Ge [Ia-3], neutral Ge vacancy, 32-atom cell by DFT (PBEsol) -> mean outward shift of the defect site's first shell of neighbours -0.443 Å, largest shift of a host atom 1.188 Å
Li6O2ClBr [P4/mmm], neutral Br vacancy, 40-atom cell by r2SCAN meta-GGA -> mean outward shift of the defect site's first shell of neighbours -0.036 Å, largest shift of a host atom 0.051 Å
trigonal C1 Si2 [P3m1, trigonal], neutral C-on-Si antisite (next to 4 C), 24-site supercell by DFT (PBE) -> mean outward shift of the defect site's first shell of neighbours -0.220 Å, largest shift of a host atom 0.228 Å
monoclinic ordered Hf0.5Zr0.25Ti0.25O2 [Pm, monoclinic], neutral missing Hf atom (site 2 of 2), 24-site supercell by DFT (PBEsol) -> mean outward shift of the defect site's first shell of neighbours 0.118 Å, largest shift of a host atom 1.454 Å
orthorhombic Nb1 Pt2 Si3 [Pmc21, orthorhombic], neutral missing Pt atom (10-fold site), 24-site supercell by r2SCAN meta-GGA -> mean outward shift of the defect site's first shell of neighbours -0.050 Å, largest shift of a host atom 0.218 Å
delafossite cuprous aluminate [R-3m, rhombohedral], neutral Cu-on-Al antisite, 28-atom simulation cell, +0.8% equibiaxial strain parallel to (0001) by DFT (PBEsol) -> mean outward shift of the defect site's first shell of neighbours 0.097 Å, largest shift of a host atom 0.098 Å
orthorhombic ordered Ga0.75Al0.25As0.5Sb0.5 [Pmm2, orthorhombic], neutral missing As atom (next to 2 Al and 2 Ga), 32-site supercell by DFT (PBE) -> mean outward shift of the defect site's first shell of neighbours -0.190 Å, largest shift of a host atom 0.633 Å
tetragonal Ga2 Ti1 Zn1 [P4/mmm, tetragonal], neutral Zn-on-Ti antisite, 32-site supercell by DFT (PBE) -> mean outward shift of the defect site's first shell of neighbours -0.013 Å, largest shift of a host atom 0.086 Å